Compound, Space group, Method, Shear modulus [GPa], Young's modulus [GPa]
GdBiO3, P63/mmc, r2SCAN meta-GGA, 44, 119
InSbTe, #164, r2SCAN+rVV10, 13, 34
ordered Ta₀.₅Nb₀.₅O₂, #4, r2SCAN meta-GGA, 88, 236
V₂RuSi₆ (vanadium ruthenium silicide), #5, r2SCAN meta-GGA, 158, 375
MnPdSi (manganese palladium silicide), #62, r2SCAN meta-GGA, 57, 151
B2 HfOs, -, r2SCAN+rVV10, 135, 341
Bi₃O₂SeSCl, #129, r2SCAN+rVV10, 27, 72
MnNb₁₅O₁₁ (manganese niobium oxide), #123, r2SCAN meta-GGA, 105, 272
Fe3RhO6, Cm, r2SCAN+U, 56, 151
Mg₄VO₅ (magnesium vanadium oxide), #139, r2SCAN meta-GGA, 129, 310
Cd-In-Sn-Bi compound CdIn₂SnBi₄, #121, r2SCAN+rVV10, 15, 39
Pt₂Cr₃O₇ (platinum chromium oxide), #143, r2SCAN meta-GGA, 91, 239
Ca₃P₂ (calcium phosphide), #167, r2SCAN meta-GGA, 21, 54
CsV₂CTe₂, #123, r2SCAN meta-GGA, 36, 87
scheelite-type barium molybdate, #88, r2SCAN meta-GGA, 26, 68
MgSe, F-43m, r2SCAN+rVV10, 11, 29
CuMoO3, C2/c, r2SCAN+U, 76, 204
Na₇AgPd₄Te₇Se, #8, r2SCAN+rVV10, 11.5, 31
Cu2NiSiO6, R3, r2SCAN+U, 83, 221
alpha-lithium aluminium hydride, -, r2SCAN meta-GGA, 11, 26
CdCo3S4, P-43m, r2SCAN meta-GGA, 27, 72
LaNiO₃ (lanthanum nickel oxide), #167, r2SCAN meta-GGA, 80, 210
Zn₂FeScO₅ (zinc iron scandium oxide), #194, r2SCAN+U, 58, 156
Cu₆Co₂Al₅Se₁₂ (copper cobalt aluminum selenide), #115, DFT (PBEsol), 28, 75
Ti2Mn3Si, P63/mmc, DFT (PBEsol), 109, 282
Cs₄Sb₂IBr₂Cl₉, #119, r2SCAN meta-GGA, 6, 15
Ba₃Bi₂O₇ (barium bismuth oxide), #139, r2SCAN meta-GGA, 52, 133
Ti-Mn compound Ti₃Mn, #225, r2SCAN meta-GGA, 52, 130
VTc, Pm-3m, r2SCAN meta-GGA, 137, 351
Hf₄MnSb₂ (hafnium manganese antimonide), #140, r2SCAN meta-GGA, 54, 135
In₂AlAs₃ (indium aluminum arsenide), #36, r2SCAN+rVV10, 33, 84
Fe₃TeI₅, #8, r2SCAN+U+rVV10, 10, 25